We ran PBEsol on Li2Nb3O6 (space group P63/mcm) and found that its density is 5.61 g/cm³, its energy above competing phases is 25 meV/atom and its states at Fermi level is 0.21 per eV per atom.